Computed values

Formula & Space group & Theory & Remark & Result \\
\hline
monoclinic Nb$_3$Te$_4$ & C2/m & r²SCAN & - & nearest neighbours (Nb–Te) 2.75 Å \\
Bi2MgHfO6 & R3 & r²SCAN & - & distance to the next valence band 0.05 eV \\
UTl₃Cl₇ & P1, triclinic & HSE06 & - & calculated band gap 2.9 eV \\
hexagonal SrPd$_6$Al$_4$ & P-6m2 & r²SCAN & - & reflectance (450 nm) 49 %; reflectance (550 nm) 53 %; reflectance (633 nm) 58 %; reflectance (650 nm) 60 % \\
tetragonal La$_2$Au$_4$Zn$_3$Ga & P-4m2 & r²SCAN & metallic, and in good metals electrons carry most of the heat & bulk over shear modulus 8.97; longitudinal sound speed 3.24 km/s; transverse sound speed 1.01 km/s; mean sound speed 1.15 km/s; Debye temperature 124 K; minimum lattice thermal conductivity 0.39 W/(m K) \\
monoclinic AgBIF$_4$ & C2/m & r2SCAN+rVV10 & - & mean Bader basin volume (Ag) 18.7 Å³; mean Bader basin volume (B) 1.0 Å³; mean Bader basin volume (I) 36.7 Å³; mean Bader basin volume (F) 14.3 Å³ \\
tetragonal LaMgPdSn$_2$ & I-4m2 & r²SCAN & - & calculated band gap with spin-orbit coupling 0.00 eV \\
tetragonal ZrPt$_5$Ga & P4/mmm & r²SCAN & - & states at the Fermi level 0.27 per eV per atom \\
monoclinic CsRb$_3$Zn$_2$Pb$_2$ & Pm & HSE06 & - & calculated band gap 0.5 eV \\
InGa2TiBr6 & P-1 & r2SCAN+U+rVV10 & - & calculated least direct gap 0.86 eV \\
rhombohedral Sc$_4$Pd$_2$CuIn & R-3m & r²SCAN & - & reflectance (450 nm) 32 %; reflectance (550 nm) 35 %; reflectance (633 nm) 40 %; reflectance (650 nm) 42 % \\
triclinic C$_7$H$_6$AgF$_3$N$_2$O$_2$ & P-1 & r2SCAN+rVV10 & - & hole mass (at 2° from [10−1]) 2.7 m_e; hole mass (at 20° from [1−11]) 4.3 m_e; hole mass (at 20° from the normal to the ac plane) 16 m_e \\
MnV4Se8 & F-43m & r²SCAN & - & field gradient Vzz (Mn) 0.00 ×10²¹ V/m²; field gradient Vzz (V) -0.21 ×10²¹ V/m²; field gradient's asymmetry (V) 0.00; quadrupole coupling size (V) 0.265 MHz; highest NQR line (V) 0.057 MHz \\
C12H11Br2NO4 & P-1 & r2SCAN+rVV10 & - & energy above hull 272 meV/atom; cohesive energy 4.85 eV/atom; density 2.00 g/cm³ \\
monoclinic C$_7$H$_6$AgI$_2$NS & P2$_1$/c & r2SCAN+rVV10 & - & energy above hull 174 meV/atom; cohesive energy 4.61 eV/atom; density 3.08 g/cm³; formation energy with spin-orbit coupling -0.055 eV/atom \\
monoclinic Sr$_6$Bi$_2$AsP & P2$_1$/c & r2SCAN+rVV10 & - & elastic constant (C11) 47.7 GPa; elastic constant (C12) 27.6 GPa; elastic constant (C13) 21.0 GPa; elastic constant (C22) 61.7 GPa; elastic constant (C23) 21.3 GPa; elastic constant (C33) 55.1 GPa \\
tetragonal Y$_5$Sb$_4$Te & I4/mmm & r2SCAN+rVV10 & - & states at Fermi level with spin-orbit coupling 0.21 per eV per atom \\
tetragonal CaPd$_2$Ag$_4$ & I4/mmm & r²SCAN & - & elastic constant (C11) 128 GPa; elastic constant (C12) 101 GPa; elastic constant (C13) 67.0 GPa; elastic constant (C33) 170 GPa; elastic constant (C44) 25.3 GPa; elastic constant (C66) 51.5 GPa \\
tetragonal PrNiB$_4$ & I4/mmm & r²SCAN & - & plasma frequency 2.71 eV; rms Fermi velocity 3.04 ×10⁵ m/s; resistivity times mean free path 22.8 ×10⁻¹⁶ Ω m²; lowest plasma frequency 2.71 eV; highest plasma frequency 2.72 eV; resistivity times mean free path along best axis 22.1 ×10⁻¹⁶ Ω m² \\
orthorhombic Ti$_4$NiC$_2$ & Cmcm & r²SCAN & - & electrons per atom (filled shells, Ti 3d) 2.8; band centre from the Fermi level (filled shells, Ti 3d) -2.21 eV; electrons per atom (filled shells, Ni 3d) 8.8; band centre from the Fermi level (filled shells, Ni 3d) -2.53 eV; electrons per atom (filled shells, C 2p) 3.4; band centre from the Fermi level (filled shells, C 2p) -3.24 eV \\
C11H8FNO & P-1 & r2SCAN+rVV10 & - & formation energy -0.2 eV/atom \\
rhombohedral Sc$_4$Zr$_3$TaN$_8$ & R-3m & r²SCAN & - & interband ε2 (0.5 eV) 26; interband ε2 (0.75 eV) 9.2; interband ε2 (1 eV) 17; interband ε2 (1.25 eV) 7.5; interband ε2 (1.5 eV) 3.8; interband ε2 (2 eV) 1.3 \\
trigonal K$_3$MgV$_2$F$_9$ & P-3m1 & r2SCAN+U shifted to the HSE06 gap & - & refractive index at long wavelengths 1.48; electronic permittivity 2.18; refractive index at 589 nm 1.48; birefringence at long wavelengths 0.000; birefringence at 589 nm 0.000; Abbe number 82 \\
Hf6RuZn & I4/mmm & r²SCAN & - & absorption of a small sphere in water (400 to 700 nm) 15 μm²/μm³; absorption of a small sphere in water (700 to 1350 nm) 4.8 μm²/μm³ \\